Calculated properties

beta-Si3N4 (P63/m), Nb on Si's site, charge -1, spin 1, about Cs symmetry, nucleus: Si with 4 N at 1.67 to 1.76 Å, 3.02 Å from the atom with the most spin, mean of 2 alike | HSE (remark: the isotropic part lacks core polarization) | smallest-magnitude principal value of the ²⁹Si hyperfine tensor -9.44 MHz | ²⁹Si principal hyperfine coupling constant (intermediate in magnitude) -10.7 MHz | silicon-29 hyperfine interaction along the principal axis of strongest coupling -11.1 MHz
BN (#216), complex formed by a vacant N site and Si at the B position (VN–SiB), charge +1, spin 1/2, about Cs symmetry, nucleus: Si with 3 N at 1.76 to 1.81 Å, part of the defect, 2.27 Å from the atom with the most spin | HSE (remark: the isotropic part lacks core polarization) | smallest-magnitude principal value of the ²⁹Si hyperfine tensor 28.9 MHz | ²⁹Si principal hyperfine coupling constant (intermediate in magnitude) 86.0 MHz | silicon-29 hyperfine interaction along the principal axis of strongest coupling 101 MHz
3C-SiC (F-43m), Zn on Si's site, 3C polytype, charge 0, spin 1, about C3v symmetry, nucleus: Si with 4 C at 1.87 to 1.90 Å, 1.87 Å from the atom with the most spin, mean of 6 alike | HSE (remark: the isotropic part lacks core polarization) | smallest-magnitude principal value of the ²⁹Si hyperfine tensor 8.20 MHz | ²⁹Si principal hyperfine coupling constant (intermediate in magnitude) 10.2 MHz | silicon-29 hyperfine interaction along the principal axis of strongest coupling 10.8 MHz
ZrSiO₄ (#141), vacant Si site (VSi), charge 0, spin 1, about C1 symmetry, nucleus: Si with 4 O at 1.62 to 1.64 Å, 3.07 Å from the atom with the most spin | HSE (remark: a lower, rearranged state exists; the state is in doubt; the isotropic part lacks core polarization) | smallest-magnitude principal value of the ²⁹Si hyperfine tensor -0.35 MHz | ²⁹Si principal hyperfine coupling constant (intermediate in magnitude) 0.85 MHz | silicon-29 hyperfine interaction along the principal axis of strongest coupling 0.90 MHz
alpha-quartz SiO2 (P3221), Hg on Si's site, charge +1, spin 3/2, about C1 symmetry, nucleus: Si with 4 O at 1.60 to 1.67 Å, 1.67 Å from the atom with the most spin | HSE (remark: a lower, rearranged state exists; the ground state is unsure; the isotropic part lacks core polarization) | smallest-magnitude principal value of the ²⁹Si hyperfine tensor 10.4 MHz | ²⁹Si principal hyperfine coupling constant (intermediate in magnitude) 11.1 MHz | silicon-29 hyperfine interaction along the principal axis of strongest coupling 11.7 MHz
diamond cubic Si (Fd-3m), Sb on Si's site next to Se on Si's site, charge 0, spin 1/2, about C3v symmetry, nucleus: Si with 4 Si at 2.36 Å, 5.8 Å from the atom with the most spin, mean of 6 alike | HSE (remark: probably depends on the cell's size; the isotropic part lacks core polarization) | smallest-magnitude principal value of the ²⁹Si hyperfine tensor -20.3 MHz | ²⁹Si principal hyperfine coupling constant (intermediate in magnitude) -20.5 MHz | silicon-29 hyperfine interaction along the principal axis of strongest coupling -21.7 MHz
HfSiO4 (I41/amd), Zn on Hf's site, charge -1, spin 1/2, about Cs symmetry, nucleus: Si with 4 O at 1.57 to 1.67 Å, 1.67 Å from the atom with the most spin | HSE (remark: this charge is never the stable one; the isotropic part lacks core polarization) | smallest-magnitude principal value of the ²⁹Si hyperfine tensor 26.7 MHz | ²⁹Si principal hyperfine coupling constant (intermediate in magnitude) 28.9 MHz | silicon-29 hyperfine interaction along the principal axis of strongest coupling 29.3 MHz
sinoite (Si₂N₂O), complex formed by a N-on-O antisite and C at the N position (NO–CN), charge +1, spin 1/2, about C1 symmetry, nucleus: Si with 4 N at 1.69 to 1.87 Å, 1.87 Å from the atom with the most spin | HSE (remark: the isotropic part lacks core polarization) | smallest-magnitude principal value of the ²⁹Si hyperfine tensor 13.4 MHz | ²⁹Si principal hyperfine coupling constant (intermediate in magnitude) 14.7 MHz | silicon-29 hyperfine interaction along the principal axis of strongest coupling 16.0 MHz